| formula | case | theory | remark | result |
|---|---|---|---|---|
| α-cristobalite SiO2 (101) with silanol number αOH = 4.9 nm⁻² (single silanols) | C atom (in C4H11NSi; bonded to 3 H and Si; one of 2 alike) of the adsorbed product of the step O-SiMe2(NMe2)* + H → O-SiMe2(NMeCH2)* + H2 (earlier: SiMe2(NMe2)2 binds at O-H and loses NMe2 as HNMe2), 0.61 nm⁻² coverage | r2SCAN+rVV10 | the product may have lower forms | C-H bond distance 1.09 Å; C-Si bond distance 1.85 Å; vertical distance above the highest heavy atom of the adsorbate-free surface 2.7 Å |
| pristine α-Al2O3(0001) | C atom (bonded to H and 2 C, and to Al of the surface; one of 2 alike) of intact adsorbed MgCp2, 0.73 nm⁻² coverage | r2SCAN+rVV10 | partly dissociated, with a bond stretched by over 18% | C-H bond distance 1.09 Å; lower end of the C–C bond-length range 1.43 Å; maximum bond distance r_max(C–C) 1.45 Å; C(adsorbate)-Al(surface) bond distance 2.11 Å; vertical distance above the highest heavy atom of the adsorbate-free surface 2.6 Å |
| (0001) surface of ruthenium with every fcc hollow occupied by one hydrogen atom | C atom (in C11H24N3Zr, which has no bond to the surface; bonded to H, 2 C and Zr; one of 5 alike) of reacted ZrCp(NMe2)3 (turned into C11H24N3Zr (with H from the slab, with no bond to the surface)), 0.99 nm⁻² coverage | r2SCAN+rVV10 | other products may be lower | C-H bond distance 1.08 Å; carbon–carbon bond length 1.42 Å; C-Zr bond distance 2.51 Å; vertical distance above the highest heavy atom of the adsorbate-free surface 5.3 Å |
| clean monoclinic HfO2(-111) slab | C atom (bonded to 2 H, C and Al; C-C 1.54 Å, C-Al 1.98 Å) of intact adsorbed AlEt3, 0.76 nm⁻² coverage | r2SCAN+rVV10 | - | C-H bond distance 1.10 Å; vertical distance above the highest heavy atom of the adsorbate-free surface 2.9 Å |
| p(2×2) asymmetric-dimer reconstruction of clean Si(100) | C atom (in C3H9Si; bonded to 3 H and Si; one of 3 alike) of reacted SiMe3F (split into C3H9Si (on Si) and F (on Si)), 0.85 nm⁻² coverage | r2SCAN+rVV10 | other products may be lower | C-H bond distance 1.09 Å; C-Si bond distance 1.87 Å; vertical distance above the highest heavy atom of the adsorbate-free surface 2.8 Å |